Si at the Σ17 (410)[001] symmetric tilt grain boundary in fcc Cu, one solute atom per 0.79 nm² by DFT (r2SCAN) (remark: not checked against measurements) → surface segregation energy from a substitutional site in bulk Cu, solute left at its as-cleaved site (negative if bound) -0.33 eV